Calculated properties

RPA+ on r²SCAN's orbitals predicts that Cr$_\text{i}$ migration in ZnO (zinc oxide) (q = +3, unpaired electrons: 3) (remark: this method missed its lab check) has a diffusion barrier in the (0 0 1) plane of 1.40 eV.
r²SCAN predicts that a self-localized electron in Mg$_2$OSe (Pmmn) (remark: no self-trapped carrier was found) has an E$_{ST}$ of 0.00 eV.
r²SCAN gives titanium-vacancy-assisted migration of titanium-site aluminum in rutile titanium dioxide (q = -5) (remark: The guest and the vacancy have formal charges of one sign, so they may repel, and be kept together only by the definition) a migration energy (E$_m$) for three-dimensional transport of 1.70 eV and an energy of the highest saddle point for an impurity jump of 1.70 eV.
r²SCAN+rVV10 with HSE06 band edges gives Cr$_\text{Sc}$ in ScSbTe$_3$ (Pnma) a charge-state transition level (0/-) referenced to the VBM of 0.99 eV and a charge-state transition level (0/-) under the CBM of 0.16 eV.